Computed values

At the r²SCAN+rVV10 level, NdGaTe2 (P21/m) shows a bulk modulus K of 54 GPa.
At the r²SCAN+U level, Bi2Mn13Al4Si2O28 (C2/m) shows an O vacancy formation energy E_vac at the surface of 5.78 eV.
At the r²SCAN+rVV10 level, a TlCuTe(11-22) slab (P-6m2) shows a work function of 4.45 eV.
According to r²SCAN+rVV10, a neutral I vacancy in Tl4HgI6 (P4/mnc) has a net magnetic moment of the vacancy supercell relative to the pristine supercell of 1 μB.
According to r²SCAN+U, BaSrNiWO6 (P4/nmm) has a site magnetic moment (max.) of 1.71 μB, a magnetic polarization J of 0.00 T and an energy change from FM to the most stable non-FM ordering of -9 meV per magnetic atom.
At the r2SCAN level, a Mg7Ga(0001) slab (P-6m2) (remark: on the Mg3Ga side of (0001), nearest to Ga and Mg) shows a r2SCAN H2(g) dissociative chemisorption barrier of 0.931 eV and a r²SCAN transition state energy for dissociative chemisorption of H2 of 0.93 eV.
At the r²SCANh level, InTi7O16 (Immm) shows a net magnetization of 0.04 μ_B/atom.
At the r2SCAN level, a Ba3Hf2O7(001) slab (I4/mmm) shows an E_vac − E_VBM of 3.94 eV.